According to r²SCAN+rVV10, an F atom (bonded to C, and to La of the surface) of intact adsorbed hexafluoroacetylacetone (enol) on bare hexagonal La2O3(0001) (coverage 0.83 per nm²) has a F-C bond distance of 1.36 Å, an adsorbate–surface F–La bond length of 2.90 Å and a vertical position with respect to the top non-H surface atom prior to adsorption of 2.0 Å.